Computed values

beta-silicon nitride, As dopant on a N site (AsN), 3-coordinate N site, mean N–Si bond length 1.74 Å, spin-only moments 0 μB (charge -2) and 1 μB (charge -3) by r²SCAN (remark: it has rearranged away from the named sites; one charge is never the lowest (negative U); such energies were too low in their lab check) => E_opt (vertical), electron photoionization to the conduction band from charge -3 1.51 eV, classical (Franck-Condon) emission energy for radiative hole capture at charge -3 3.48 eV
baddeleyite-type hafnia, Co dopant on a Hf site (CoHf), N↑ − N↓ equivalent to 5 μB at q = 0 and 4 μB at q = -1 by HSE (remark: the same atoms are lower as another defect; the host also self-traps holes; such energies were too low in their lab check) => vertical excitation energy from the VBM to the defect level, initial charge state 0 2.12 eV